First-principles data

We ran AM05 on MgZn2S2Te in P3m1 and found that its calculated band gap is 0.53 eV.
When trigonal Lu5O9Y in P3m1 (same cell size and shape as La5YO9) is calculated with HSE06, the calculated band gap is 4.28 eV.
When orthorhombic CNTa2 in Amm2 is calculated with HSE06, the calculated band gap is 0.00 eV.
When rhombohedral KTe2Y in R3m is calculated with PBEsol, the calculated band gap is 1.19 eV.
When TaMoGe2Si2 in Amm2 is calculated with mBEEF, the calculated band gap is 0.00 eV.
Experimentally, GeSe2 (amorphous) has an optical gap of 2.2 eV (optical absorption). When tetragonal GeSe2 in I-42d is calculated with TASK, the calculated band gap is 2.52 eV.
We ran revM06 on hexagonal CaO6SiTe in P-6c2 and found that its calculated band gap is 7.45 eV.
We ran HSE06 on tetragonal NiTaTi2 in P4/mmm and found that its calculated band gap is 0.00 eV.